DFT results

MgO₂Zn (R3̄m), (112̄0) facet, 4.6 Å film; DFT-PBE; surface energy per unit area: 1.82 J m-2
Nb₂Ta₃ (C2/m), (001) facet, 5.1 Å film; DFT (LDA); surface energy per unit area: 2.81 J m-2
BiPb (P4/mmm), (110) facet, 12.2 Å film; DFT-PBEsol; surface energy per unit area: 0.42 J m-2
AgTe₂Y (P4̄2₁m), (100) facet, 6.9 Å film; DFT-PBEsol; surface energy per unit area: 0.41 J m-2
GeIrNi (P4/nmm), (001) facet, 6.1 Å film; PET-OMat-S (machine-learned potential); surface energy per unit area: 1.41 J m-2
Al₂GaN₃ (Cmc2₁), (100) facet, 4.7 Å film; RPBE (remark: doubtful: it includes the strain energy of another functional's geometry); surface energy per unit area: 2.34 J m-2
Mo₂W₃ (I4/mmm), (110) facet, 8.9 Å film; DFT-PBE (remark: doubtful: it includes the strain energy of another functional's geometry); surface energy per unit area: 3.23 J m-2
MoN₂Zr (P6̄m2), (112̄0) facet, 7.3 Å film; SevenNet-0 (machine-learned potential); surface energy per unit area: 0.53 J m-2
LaIn3 (Pm-3m), (111) surface, 11.1 Å film; PET-OMAD-S (machine-learned potential); surface energy per unit area: 0.64 J m-2
MgPb (Pmma), (001) surface, 5.3 Å film; DFT (LDA) (remark: doubtful: it includes the strain energy of another functional's geometry); surface energy per unit area: 0.58 J m-2
Pb₂W (P6₂22), (0001) facet, 10.1 Å film; MACE-MPA-0 (machine-learned potential); surface energy per unit area: 0.32 J m-2
Ba2N (R-3m), (10-11) surface, 13.4 Å film; DFT-PBEsol; surface energy per unit area: 0.29 J m-2
gamma-P3N5 (Imm2), (100) surface, 5.2 Å film; PBE+D4; surface energy per unit area: 2.30 J m-2
HfN₃TiZr (Imm2), (010) facet, 4.4 Å film; DFT (r2SCAN) (remark: doubtful: it includes the strain energy of another functional's geometry); surface energy per unit area: 1.54 J m-2
Au₂Sc (I4/mmm), (001) facet, 4.4 Å film; DFT-PBE; surface energy per unit area: 1.14 J m-2
GeSnW (C2/m), (100) facet, 17.3 Å film; DFT-PBEsol; surface energy per unit area: 1.30 J m-2
B33 HfNi (Cmcm), (001) surface, 8.1 Å film; DFT-PBE; surface energy per unit area: 1.99 J m-2
Fe₃Ni (Cmmm), (010) facet, 5.8 Å film; DFT-PBEsol; surface energy per unit area: 2.63 J m-2
HfO₄Si (Cmmm), (010) facet, 6.5 Å film; DFT (r2SCAN); surface energy per unit area: 1.15 J m-2
TiWAl4 (Amm2), (010) surface, 3.8 Å film; DFT-PBEsol; surface energy per unit area: 1.97 J m-2
CsMnP (P4/nmm), (100) facet, 7.6 Å film; DFT-PBEsol; surface energy per unit area: 0.58 J m-2
TaTiC2 (P4/mmm), (110) surface, 11.0 Å film; DFT (r2SCAN) (remark: doubtful: it includes the strain energy of another functional's geometry); surface energy per unit area: 1.72 J m-2
GeNiPtSi (P2₁), (001) facet, 14.1 Å film; DFT (r2SCAN); surface energy per unit area: 1.18 J m-2
alpha-quartz GeO₂, (0001) facet, 11.4 Å film; DFT-PBEsol; surface energy per unit area: 0.54 J m-2
Al2O3 (R3m), (11-20) surface, 10.6 Å film; DFT-PBEsol (remark: doubtful: it includes the strain energy of another functional's geometry); surface energy per unit area: 1.64 J m-2; vs observed: Al2O3 (phase not stated): mean surface energy = 0.905 J/m² (polycrystal)
CdZnTe2 (P3m1), (11-20) surface, 6.6 Å film; DFT-PBE; surface energy per unit area: 0.21 J m-2
AlCoRh (P3m1), (112̄0) facet, 5.4 Å film; revPBE (remark: doubtful: it includes the strain energy of another functional's geometry); surface energy per unit area: 1.72 J m-2
AsCaSbZn₂ (P3m1), (112̄0) facet, 6.4 Å film; DFT-PBEsol; surface energy per unit area: 0.63 J m-2
HfN₂Zr (P4/mmm), (110) facet, 9.1 Å film; PET-MAD-S 1.6 (machine-learned potential); surface energy per unit area: 1.39 J m-2
HfSiTa (Ima2), (010) facet, 9.5 Å film; DFT (r2SCAN) (remark: doubtful: it includes the strain energy of another functional's geometry); surface energy per unit area: 3.19 J m-2
In3PAsSb (Imm2), (010) surface, 6.5 Å film; MACE-MPA-0 (machine-learned potential); surface energy per unit area: 0.45 J m-2
CdSe₂Zn (P3m1), (112̄0) facet, 6.2 Å film; DFT-PBEsol; surface energy per unit area: 0.33 J m-2